{"formula": "aqueous equilibrium [La(H2O)9]³⁺ + Br⁻ ⇌ [LaBr(H2O)7]²⁺ + 2 H2O", "xc": "PBE0-D3(BJ)/SMD//B3LYP-D4 with 12 explicit outer waters", "remark": "the same calculation in ωB97M-V/SMD missed its lab check; the method's mean absolute error on like measurements is 3.3 log units; a species often fell apart among outer waters", "common logarithm of the equilibrium binding constant at 25 °C": -2.2}
{"formula": "trivalent Si (one dangling bond, neighbors Ge, O and Si) near the interface between SiO2 and (001)-oriented Si0.5Ge0.5 epitaxially strained to Si", "case": "0.7 Å into the Si0.5Ge0.5 from interface 2, total charge 0, reaction: Si-H + H′2 → Si-H′ + HH′", "xc": "DFT (r2SCAN)", "remark": "one path at one site in one model; the reactants have a lower arrangement; the same calculation in HSE06 missed its lab check", "Ea,fwd [eV]": 1.59}
{"formula": "reaction SiF3CH3* → CH3* + SiF3* on Si/Ti-terminated C54-TiSi2(131) (axes a < b < c)", "xc": "RPBE//rev-vdW-DF2", "remark": "not checked against measurements", "reaction energy relative to isolated adsorbed species, without coadsorbate interactions [eV]": 0.03}
{"formula": "gaseous Co(EtCp)", "case": "name: (ethylcyclopentadienyl)cobalt", "xc": "binary-encounter-Bethe (BEB) theory on Hartree-Fock orbitals with an ωB97M-V threshold", "remark": "not checked against measurements", "total ionization cross section at an incident electron energy of 50 eV [Å²]": 18.8, "total ionization cross section at an incident electron energy of 70 eV [Å²]": 20.1, "total ionization cross section at an incident electron energy of 100 eV [Å²]": 19.8, "total ionization cross section at an incident electron energy of 200 eV [Å²]": 16.4, "total ionization cross section at an incident electron energy of 500 eV [Å²]": 10.0, "total ionization cross section at an incident electron energy of 1000 eV [Å²]": 6.23}
{"formula": "amorphous Al2O3 with no adsorbates or capping groups", "case": "etch step (*Cl)(*O)(*OH)2AlCl2 → the surface without it + AlCl3(g) (AlCl3 leaving; once the site has reacted with 3 HCl), at the Al that starts bonded to O at 1.87, O at 1.94, O at 1.99, Cl at 2.25, Cl at 2.35 and Cl at 2.43 Å, whose 1.94 Å bond breaks, whose 1.87 Å bond breaks, whose 1.99 Å bond breaks, 1.11 nm² cell", "xc": "HSE06-D3(BJ)//r²SCAN+rVV10", "remark": "not checked against measurements; it's only for a move to another site; one patch of a glass that a learned potential made", "energy of reaction to the adsorbed products, before desorption [eV]": 0.16}
{"formula": "MgO", "sg": "Fm-3m", "case": "N on O's site next to a vacancy of O, charge 0, spin 1/2, about C2v symmetry, nucleus: O with 6 Mg at 2.09 to 2.13 Å, 2.09 Å from the atom with the most spin, mean of 4 alike", "xc": "r²SCAN on HSE06 geometries", "remark": "in a test radical the isotropic part was over 25% off the all-electron value", "¹⁷O A_iso [MHz]": -17.1, "¹⁷O anisotropic HFCC A_aniso (A∥ = A_iso + 2A_aniso) [MHz]": -3.36}
{"formula": "gaseous Fe(CO)4", "case": "name: tetracarbonyliron", "xc": "G0W0@ωB97X-D3(BJ)//ωB97X-D3(BJ)", "remark": "not checked against measurements; a ground state's spin is unsure", "vertical ionization energy from occupied level 13 (counted from the HOMO, degenerate levels as one) [eV]": 16.7, "vertical ionization energy from occupied level 14 (counted from the HOMO, degenerate levels as one) [eV]": 18.9, "vertical ionization energy from occupied level 15 (counted from the HOMO, degenerate levels as one) [eV]": 19.3, "vertical ionization energy from occupied level 16 (counted from the HOMO, degenerate levels as one) [eV]": 19.5, "vertical ionization energy from occupied level 17 (counted from the HOMO, degenerate levels as one) [eV]": 35.0}
{"formula": "β-Si3N4(0001) (6.0 NH2/nm², 6.0 NH/nm²)", "case": "V atom (in C6H14O3V; bonded to 3 O, and to N of the surface) of the adsorbed product of the step N-H* + VO(OiPr)3 → N-VO(OiPr)2* + iPrOH, surface concentration Γ = 0.67 nm⁻²", "xc": "r²SCAN ΔSCF on r²SCAN+rVV10 geometries", "remark": "not checked against measurements; the product may have lower forms; less sure, as electrons probably drifted into a level that the hole pulls down; less sure for a transition metal in a compound", "core-level V 2p3/2 binding-energy shift (relative to V bonded to 4 O in gaseous VO(OiPr)3) [eV]": -1.91, "final-state (screening) part of the V 2p3/2 shift (relative to V bonded to 4 O in gaseous VO(OiPr)3) [eV]": -1.28}
{"formula": "amorphous SnO2", "case": "reaction Sn-O + NH3 → Sn-NH2 + H-O of one molecule with one Sn-O bond, at one 2.04 Å bond picked for a low product, with the attacked Sn bonded to 6 O, and the leaving O to 2 Sn at an angle of 141° to the bond, at the transition state", "xc": "r²SCAN+rVV10", "remark": "a learned potential made the glass; other bonds change too", "distance between the attacked Sn and the leaving O [Å]": 4.09, "Sn···N separation of the attacked centre and the guest molecule's N [Å]": 2.03, "N–H distance (N from the molecule, H the transferred atom) [Å]": 1.54, "interatomic distance between the departing O and the migrating H [Å]": 1.01}
{"formula": "pre-reactive complex in the gas-phase reaction of WBr5 with HN(CH3)2 forming W(N(CH3)2)Br4 and HBr", "case": "spin doublet", "xc": "r²SCAN-D4//ωB97X-D3(BJ)", "remark": "not checked against measurements; strong spin-orbit coupling is left out", "ΔH(298 K) relative to separated reactants [kJ mol⁻¹]": -112.2}
{"formula": "MoP", "sg": "P-6m2", "case": "interstitial vanadium", "xc": "optB86b-vdW on r²SCAN geometries", "remark": "not checked against measurements", "dissolution energy of V, referenced to bulk V [eV]": 4.95}
{"formula": "the aqueous cleavage of the Si-N bond of Si(OH)3-NHSi(OH)3 (a cluster model of silicon nitride) by water", "case": "3 further explicit waters, in pure water, a second alternative to the lowest path found, associative path", "xc": "ωB97M-V/C-PCM//B3LYP-D4", "remark": "this method missed its lab check; ωB97M-V's Si-N barriers are far below those from measured etch rates", "ΔG‡ at 25 °C (maximum rise in G from the reactants or any prior minimum) [kJ mol⁻¹]": 88.0}